Computed values

Crystal	Case	Theory	Remark	¹⁷O quadrupolar coupling constant C_Q [MHz]	Quadrupolar asymmetry
InGaZnO4 with an amorphous structure	O atom (bonded to 1 In, 1 Ga and 2 Zn; 3.11 Å from the defect) at interstitial H (charge -1; as a hydroxyl; nearest metals Ga at 2.2 Å, Zn at 2.4 Å, Ga at 2.4 Å, In at 2.9 Å and Ga at 3.0 Å)	r2SCAN meta-GGA	such values missed their lab check; a learned potential made the glass; metals trap two of the electrons, and in HSE06 such forms are almost never as stable as charge +1; includes a lasting rearrangement of the glass; the sign means little, as η is near 1	-2.61	0.91